manganese ruthenium oxide (Mn2Ru2O7) [Fd-3m] | DFT (r2SCAN) | largest spin moment on one atom: 4.450 μB